First-principles data

AlCl3 adsorbed on bare monoclinic HfO2(001), coverage 0.95 per nm², intact by r2SCAN+rVV10 (remark: not checked against measurements; the surface is metastable, as it has a lower form; at best metastable, as a reacted form is lower in r2SCAN+rVV10) -> adsorption energy (against half a free Al2Cl6 molecule) -2.93 eV